Computed values

PET-OMAD-S (machine-learned potential) predicts that Zr₄WN₄ (space group I4/m) has a cell volume per atom of 12.4 Å^3/atom.